Computed values

At the PW91 level, the Ag-In-Sn compound Ag<sub>2</sub>InSn [Cmmm] ((010) in-plane biaxial strain of +2%) (remark: doubtful) shows an electronic density of states near the Fermi level (within about 0.2 eV) of 0.362 states/eV per atom.

At the MS2 level, NaTl-type LiAl (P = 8 GPa) shows an electronic density of states near the Fermi level (within about 0.2 eV) of 0.083 states/eV per atom.

According to PBE, hcp Pd [P6<sub>3</sub>/mmc] ((10-10) in-plane biaxial strain of +1%) has an electronic density of states near the Fermi level (within about 0.2 eV) of 2.382 states/eV per atom, a ⟨v<sub>F</sub>⟩ of 2.418 10⁵ m/s, a strain energy of 1.298 meV per atom and a mean in-plane normal stress in the tension-positive convention of 1.810 GPa.

At the PBE level, the Fe-Pt-Ni compound Fe<sub>3</sub>Pt<sub>2</sub>Ni<sub>3</sub> [Pmmm] shows an electronic density of states near the Fermi level (within about 0.2 eV) of 0.682 states/eV per atom, a spin polarization around the Fermi energy of -42.17 % and a maximum atom-resolved spin moment of 2.897 μ_B.

At the PBEsol level, the Cu-Al compound CuAl<sub>3</sub> [R-3m] shows an electronic density of states near the Fermi level (within about 0.2 eV) of 0.361 states/eV per atom.

According to MS2, RuCoNiSi<sub>6</sub> (ruthenium cobalt nickel silicide) [Imm2] (P = 16 GPa) has an electronic density of states near the Fermi level (within about 0.2 eV) of 0.289 states/eV per atom.

At the RPBE level, Cu [Fm-3m] shows an electronic density of states near the Fermi level (within about 0.2 eV) of 0.311 states/eV per atom, a ⟨v<sub>F</sub>⟩ of 10.79 10⁵ m/s, a Hill-averaged shear modulus G<sub>H</sub> of 46.50 GPa, a Hill Young's modulus E<sub>H</sub> of 123.9 GPa, an elastic stiffness constant C<sub>11</sub> of 155.3 GPa and an elastic stiffness constant C<sub>12</sub> of 107.0 GPa. When it is measured, the shear modulus is 45.5 GPa (polycrystal, 291 K, worked, oscillation method), the Young's modulus is 124 GPa (bulk), the C11 is 169 GPa (cubic, single crystal, 298 K, adiabatic) and the C12 is 121 GPa (fcc, single crystal).

At the PBEsol level, NbMoN<sub>2</sub> (niobium molybdenum nitride) [P-3m1] (P = 15 GPa) shows an electronic density of states near the Fermi level (within about 0.2 eV) of 0.333 states/eV per atom.

According to PBE, TiMoCo4 [F-43m] (+1.5% uniaxial strain along [111]) has an electronic density of states near the Fermi level (within about 0.2 eV) of 1.753 states/eV per atom.

At the optB86b-vdW level, the Mg-Y-Ni-Cd compound MgY<sub>2</sub>NiCd [Cmmm] shows an electronic density of states near the Fermi level (within about 0.2 eV) of 0.841 states/eV per atom.

According to LDA, Hf<sub>2</sub>ZrTiN<sub>4</sub> (hafnium zirconium titanium nitride) [Cm] ((001) in-plane biaxial strain of +3%) has an electronic density of states near the Fermi level (within about 0.2 eV) of 0.370 states/eV per atom, a strain energy of 33.15 meV per atom and a mean in-plane normal stress in the tension-positive convention of 15.90 GPa.

According to PBE, Mn<sub>3</sub>NiN (manganese nickel nitride) [P4/mmm] (uniaxial strain ∥ [110]: +1%) has an electronic density of states near the Fermi level (within about 0.2 eV) of 0.831 states/eV per atom, a spin polarization around the Fermi energy of 57.46 % and a maximum atom-resolved spin moment of 3.017 μ_B.

According to LDA, CaMn<sub>2</sub>SbBi [P3m1] (remark: doubtful) has an electronic density of states near the Fermi level (within about 0.2 eV) of 0.506 states/eV per atom.

At the PBE level, ZnB2CSi [Pmn21] (at 3 GPa) shows an electronic density of states near the Fermi level (within about 0.2 eV) of 0.120 states/eV per atom.

According to PBE, Cu3Mg [P-3m1] (at 2 GPa) has an electronic density of states near the Fermi level (within about 0.2 eV) of 0.299 states/eV per atom and a ⟨v<sub>F</sub>⟩ of 9.513 10⁵ m/s.

At the PBE level, RhNi [R-3m] shows an electronic density of states near the Fermi level (within about 0.2 eV) of 1.708 states/eV per atom, a ⟨v<sub>F</sub>⟩ of 3.212 10⁵ m/s, a spin polarization around the Fermi energy of -20.87 % and a maximum atom-resolved spin moment of 0.714 μ_B.

According to PBE, the La-Pt-In compound LaPtIn [P-62m] has an electronic density of states near the Fermi level (within about 0.2 eV) of 0.722 states/eV per atom.

According to PBEsol, the Li-Ir-Sc compound LiIrSc<sub>2</sub> [Fm-3m] has an electronic density of states near the Fermi level (within about 0.2 eV) of 0.622 states/eV per atom and a ⟨v<sub>F</sub>⟩ of 4.036 10⁵ m/s.

According to PBEsol, In<sub>2</sub>AuSb<sub>3</sub> (indium gold antimonide) [Imm2] has an electronic density of states near the Fermi level (within about 0.2 eV) of 0.440 states/eV per atom.

According to WC, CoNiSi (cobalt nickel silicide) [F-43m] has an electronic density of states near the Fermi level (within about 0.2 eV) of 1.609 states/eV per atom, a ⟨v<sub>F</sub>⟩ of 1.919 10⁵ m/s, a spin polarization around the Fermi energy of -67.59 % and a maximum atom-resolved spin moment of 1.328 μ_B.

According to LDA, Mg<sub>2</sub>CuGeO<sub>4</sub> [Cm] has an electronic density of states near the Fermi level (within about 0.2 eV) of 0.310 states/eV per atom.

At the PW91 level, Li<sub>2</sub>InPTe [P4/mmm] shows an electronic density of states near the Fermi level (within about 0.2 eV) of 0.254 states/eV per atom.

According to r²SCAN, Ni has an electronic density of states near the Fermi level (within about 0.2 eV) of 1.431 states/eV per atom, a ⟨v<sub>F</sub>⟩ of 3.194 10⁵ m/s, a spin polarization around the Fermi energy of -80.20 % and a maximum atom-resolved spin moment of 0.774 μ_B. In experiments on Ni (Fm-3m), the ordered moment is 0.6 μB (fcc, for Ni, 0 K, neutron diffraction).

At the PBEsol level, VMnZn6 [P4/mmm] (-2.4% biaxial strain in the (001) plane, other dimensions held) shows an electronic density of states near the Fermi level (within about 0.2 eV) of 0.411 states/eV per atom, a spin polarization around the Fermi energy of 4.90 %, a maximum atom-resolved spin moment of 2.159 μ_B, a strain energy of 15.35 meV per atom and a mean in-plane normal stress in the tension-positive convention of -7.481 GPa.

At the PBEsol level, the Co-Cu compound CoCu [P-6m2] ((11-20) in-plane biaxial strain of -1.6%) shows an electronic density of states near the Fermi level (within about 0.2 eV) of 1.068 states/eV per atom, a ⟨v<sub>F</sub>⟩ of 3.057 10⁵ m/s, a spin polarization around the Fermi energy of -67.44 %, a maximum atom-resolved spin moment of 1.573 μ_B, a strain energy of 5.307 meV per atom and a mean in-plane normal stress in the tension-positive convention of -4.569 GPa.

At the SCAN level, Ge<sub>2</sub>C<sub>3</sub> [R3m] (with the lattice vectors of Si<sub>2</sub>C<sub>3</sub>) shows an electronic density of states near the Fermi level (within about 0.2 eV) of 0.125 states/eV per atom.

According to LDA, TaP (tantalum phosphide) [P-6m2] has an electronic density of states near the Fermi level (within about 0.2 eV) of 0.156 states/eV per atom and a ⟨v<sub>F</sub>⟩ of 4.038 10⁵ m/s.

At the WC level, Sr<sub>2</sub>RuO<sub>2</sub>S<sub>2</sub> [I4/mmm] (ε<sub>biax</sub> = +1.5% in the (110) plane, all other strains zero) shows an electronic density of states near the Fermi level (within about 0.2 eV) of 0.495 states/eV per atom, a spin polarization around the Fermi energy of -45.81 % and a maximum atom-resolved spin moment of 1.259 μ_B.

At the PBEsol level, CaMnPBr [P4/mmm] (remark: not the ground state) shows an electronic density of states near the Fermi level (within about 0.2 eV) of 0.230 states/eV per atom, a ⟨v<sub>F</sub>⟩ of 3.323 10⁵ m/s, a spin polarization around the Fermi energy of -18.54 % and a maximum atom-resolved spin moment of 4.230 μ_B.

At the LDA level, Zr<sub>2</sub>WTiSi<sub>4</sub> (zirconium tungsten titanium silicide) [Pm] (uniaxial strain ∥ [100]: -1.6%) shows an electronic density of states near the Fermi level (within about 0.2 eV) of 0.545 states/eV per atom, a strain energy of 3.859 meV per atom and a uniaxial stress (+ tensile, − compressive) of -4.785 GPa.

According to RPBE, HfZrN<sub>2</sub> (hafnium zirconium nitride) [P-6m2] has an electronic density of states near the Fermi level (within about 0.2 eV) of 0.253 states/eV per atom.

According to PBE, rock salt CdTe [Fm-3m] (-2.25% strain along the [110] axis, no transverse cell relaxation) has an electronic density of states near the Fermi level (within about 0.2 eV) of 0.428 states/eV per atom and a ⟨v<sub>F</sub>⟩ of 5.580 10⁵ m/s.